First-principles data

At the MS-B86bl level, a neutral vacancy on the W sublattice in tungsten(IV) chloride (WCl4) (space group C2/m) (40-atom cell, Cl-rich) (remark: doubtful: it includes the strain energy of another functional's geometry) shows an energy of formation of 0.60 eV.
At the r2SCAN level, a neutral Ti-on-Mo antisite (next to 8 Mo) in Ti2VMo5 (space group I4/mmm) (32-atom cell) shows a mean outward relaxation of the nearest neighbours around the defect of 0.033 angstrom and a maximum change in position of a host atom of 0.035 angstrom.
At the r2SCAN level, FePd8CuNi (space group Cm) shows a crystal density of 10.98 g/cm³, an average nearest-neighbor distance ⟨d_NN⟩ of 2.644 angstrom, a unit cell dimension a of 13.66 angstrom, a lattice parameter b of 3.906 angstrom, a c-axis lattice parameter of 6.079 angstrom and a β (conventional cell) of 106.2 °.
At the LDA level, YCuSi (space group P63/mmc) (remark: doubtful: it includes the strain energy of another functional's geometry) shows a heat of formation of -0.71 eV atom⁻¹.
According to r²SCAN+SOC, a (111) slab of Sr2Ca6Ir (space group Fm-3m) (19.5 Å film) (remark: doubtful) has a density of states within about 0.2 eV of the Fermi energy of 0.792 states/eV per atom.
At the r2SCAN level, a thin film exposing the (001) face of InSn2 (about 7 Å thick, with Pb for the outermost Sn) (remark: doubtful) shows a density of states within about 0.2 eV of the Fermi energy of 0.536 states/eV per atom.
According to LDA, a (100) slab of sodium aurate (NaAuO2) (space group Cmcm) (3.6 Å film) has a VBM depth below vacuum of 5.06 eV.
At the r2SCAN level, a (11-20) slab of FeCo7 (space group P-6m2) (3.7 Å film) shows an average nearest-neighbor distance ⟨d_NN⟩ of 2.340 angstrom, a vertical distance between the film's topmost and bottommost nuclei of 2.511 angstrom and a separation of the closest pair of atoms of 2.286 angstrom.
At the PBEsol level, ordered Mg0.5Cd0.5Zr3 (space group Cmmm) shows a density of states within about 0.4 eV of the Fermi energy of 0.957 states/eV per atom, a G_VRH of 44.80 GPa, a Hill Young's modulus E_H of 115.9 GPa, a ΔH_mix relative to MgZr3 (I4/mmm) and CdZr3 (I4/mmm) of 3.144 meV atom⁻¹, a Poisson's ratio ν_H in the Hill approximation of 0.294 and an aggregate compressional wave velocity V_P of 4.805 km/s.
At the optPBE-vdW level, S substituting for Br (site 1 of 2) in Tl2PdFBr3 (space group Amm2) (1 in 12) (remark: doubtful: it includes the strain energy of another functional's geometry) shows a substitution energy of 1.60 eV.
At the HSE06 level, a (11-20) slab of KZnP (space group P-6m2) (6.0 Å film) shows a conduction band minimum below the vacuum level of 2.44 eV.
At the PBEsol level, a (100) film of TaGeSb (about 7 Å thick (on the ordered crystal's own axes), with Nb for the outermost Ta) shows a workfunction of 4.34 eV.